Simulation summary

Task: estimate the PET-OMat-S (machine-learned potential) result for 4H-silicon carbide (+1.5% biaxial strain in the (0001) plane, other dimensions held).
Answer: frequency of the lowest Γ-point optical mode (negative values denote imaginary frequencies) 191.9 cm-1

Task: estimate the rigid-ion Morse (force field) result for ilmenite magnesium titanate (-3% uniaxial strain along [11-20], other dimensions held).
Answer: ΔE vs. the undeformed cell 10.10 meV per atom and stress along the uniaxial loading direction (positive for tension) -10.44 GPa

Task: estimate the PET-MAD-S 1.6 (machine-learned potential) result for orthorhombic Al4PSb2As in Pmm2.
Answer: frequency of the lowest Γ-point optical mode (negative values denote imaginary frequencies) 64.54 cm-1

Q: What does MS2 give for orthorhombic GaInAsSb in Pmm2 (remark: doubtful: it includes the strain energy of another functional's geometry)?
A: The formation energy is -0.15 eV atom⁻¹.

Q: What does PBE+U give for Li4Fe3CoO8 in C2/m?
A: The magnetic moment per atom is 0.94 μB/atom.

Task: estimate the PBE+D4 result for tetragonal Li2AuAsTe4 in P-42m (-0.8% biaxial strain in the (110) plane).
Answer: N(E) within ~0.2 eV of EF 0.437 states/eV per atom, ΔE vs. the undeformed cell 0.311 meV per atom and mean in-plane stress σ∥ (positive = tensile) -0.163 GPa

Task: estimate the RPBE result for tetragonal PdIrFe2 in P4/mmm.
Answer: magnetic moment per atom 0.00 μB/atom

Q: What does LAK give for hexagonal SnWSe4 in P-6m2 (+2.4% biaxial strain in the (0001) plane, other dimensions held)?
A: The N(E) within ~0.2 eV of EF is 0.140 states/eV per atom.

Q: What does GGA-PBEsol give for TiTaN2 in P4/mmm (+3% biaxial strain in the (001) plane)?
A: The average volume per atom is 10.5 Å³/atom.

Task: estimate the PET-MAD-S 1.6 (machine-learned potential) result for Ga2AlN3 in P3m1 (+1% biaxial strain in the (0001) plane).
Answer: ΔE vs. the undeformed cell 3.192 meV per atom and mean in-plane stress σ∥ (positive = tensile) 4.551 GPa

Q: What does MACE-MPA-0 (machine-learned potential) give for trigonal SnHg2Se2Te in P3m1 (at 1.5 GPa)?
A: The average volume per atom is 26.3 Å³/atom.

Task: estimate the GGA-PBE result for Ni2B in I4/mcm.
Answer: N(E) within ~0.2 eV of EF 0.627 states/eV per atom